DFT results

Li3TaO4(001) on top of hexagonal MoTe2(0001) by r2SCAN+rVV10 -> separation work 0.377 J m-2, shortest distance across the interface 3.15 Å, interface dipole Δ 0.319 eV
Na(100) on top of LaCd(100) by r2SCAN+rVV10 -> separation work 0.970 J m-2, shortest distance across the interface 2.91 Å, contact potential difference Φ(Na) − Φ(LaCd) -1.28 eV
ZnGa2O4(111) on top of SrAu2O4(100) by r2SCAN+rVV10 -> separation work 1.89 J m-2, shortest distance across the interface 1.85 Å, interface dipole Δ -1.64 eV
Ga2AsP(100) [zincblende (110)] on top of Bi2O2Te(103) by r2SCAN+rVV10 -> separation work 0.792 J m-2, shortest distance across the interface 1.93 Å, interface dipole Δ 0.588 eV
CaAg(010) on top of KN3(100) by r2SCAN+rVV10 (remark: this method failed a lab check: work of separation) -> separation work 0.541 J m-2
ZrRh3(100) on top of WC(10-10) by r2SCAN+rVV10 -> separation work 5.81 J m-2, shortest distance across the interface 2.15 Å, contact potential difference Φ(ZrRh3) − Φ(WC) -0.991 eV
ZnPtF6(01-12) on top of hexagonal MoS2(0001) by r2SCAN+rVV10 -> separation work 0.221 J m-2, shortest distance across the interface 2.84 Å, interface dipole Δ 0.965 eV
TiGe2(010) on top of BaAg5(0001) by r2SCAN+rVV10 -> separation work 1.81 J m-2, shortest distance across the interface 2.52 Å, contact potential difference Φ(TiGe2) − Φ(BaAg5) 0.510 eV
TiN(100) on top of WSi2(101), coincidence cell 4 by r2SCAN+rVV10 -> separation work 1.72 J m-2, shortest distance across the interface 1.93 Å, contact potential difference Φ(TiN) − Φ(WSi2) -2.35 eV
P63/mmc WSe2(0001) on R-3 MgPSe3(0001) by r2SCAN+rVV10 -> separation work 0.285 J m-2, shortest distance across the interface 3.63 Å, interface dipole Δ 0.00290 eV
PbF2(111)–Pd(111) interface by r2SCAN+rVV10 (remark: this method failed a lab check: a work of adhesion's change between two substrates) -> ideal work of separation (W_sep) 0.840 J m-2, work of adhesion (limited to the metal's work of cohesion) 0.844 J m-2, Young's contact angle 124 deg
Pt(111) on top of Tm(0001), coincidence cell 2 by r2SCAN+rVV10 -> separation work 5.45 J m-2, shortest distance across the interface 2.60 Å, contact potential difference Φ(Pt) − Φ(Tm) 2.31 eV
AlB2-type YSi2(11-20) on top of β-W(111) by r2SCAN+rVV10 -> separation work 4.24 J m-2, shortest distance across the interface 2.43 Å, contact potential difference Φ(YSi2) − Φ(W) -0.638 eV
P4/mmm MnPt(110) on P63mc CdS(10-10) by r2SCAN+rVV10 (remark: this method failed a lab check: work of separation) -> separation work 1.44 J m-2
Cmcm Pd3Te2(010) on I4/mmm NbPd3(001) by r2SCAN+rVV10 -> separation work 3.33 J m-2, shortest distance across the interface 2.74 Å, contact potential difference Φ(Pd3Te2) − Φ(NbPd3) 0.0652 eV
AgAlTe2(101) on top of ZnO(11-20) by r2SCAN+rVV10 -> separation work 0.898 J m-2, shortest distance across the interface 1.77 Å, interface dipole Δ -0.256 eV